Calculated properties

Formula, Symmetry, Functional, Result
Nb2Te3Se, P-6m2, r2SCAN+rVV10, magnetisation 0.13 T; spin polarisation at Fermi level -30 %
Ca4In5Ga2, "P2/m, No. 10", r2SCAN meta-GGA, absorption of a small sphere in water (400 to 700 nm) 22 μm²/μm³; absorption of a small sphere in water (700 to 1350 nm) 3.7 μm²/μm³
C3H11ClNOP, "P-1, No. 2", r2SCAN+rVV10, bulk modulus 16 GPa
Ag2GeSiS4, "Pmn21, No. 31", r2SCAN + spin-orbit coupling, valence spin splitting 13 meV; conduction spin splitting 3 meV
LuNiGa2, "Cmcm, No. 63", r2SCAN meta-GGA, volume 16.2 Å³ per atom
AgMn2S4, "Fd-3m, No. 227", r2SCAN meta-GGA, mean Bader charge (Ag) 0.48 e; mean Bader charge (Mn) 1.35 e; mean Bader charge (S) -0.80 e
SrPtBi2, "Cmmm, No. 65", r2SCAN+rVV10, resistivity times mean free path along worst axis 53.1 ×10⁻¹⁶ Ω m²
MgP4O11, "P21/c, No. 14", r2SCAN meta-GGA, elastic constant (C44) 38.9 GPa; elastic constant (C55) 19.6 GPa; elastic constant (C66) 19.8 GPa; elastic constant (C15) 3.5 GPa; elastic constant (C25) -5.2 GPa; elastic constant (C35) 11.5 GPa
YMoFe, "R-3m, No. 166", r2SCAN meta-GGA, mean Bader charge (Y) 1.45 e; mean Bader charge (Mo) -0.77 e; mean Bader charge (Fe) -0.69 e
C11H14Cl2N2Sn, P-1, r2SCAN+rVV10 shifted to the HSE06 gap, refractive index at 589 nm (at 38° from c) 1.66; refractive index at 589 nm (at 19° from b) 1.89; refractive index at 589 nm (at 28° from a) 2.03
Hg2GeSe4, "I-4, No. 82", r2SCAN+rVV10, electron mass (in the ab plane) 0.099 m_e; electron mass (along c) 0.11 m_e
Ag4Sb3S8, "R-3m, No. 166", r2SCAN meta-GGA, permittivity at 633 nm (ε1) 9.6; permittivity at 633 nm (ε2) 3.9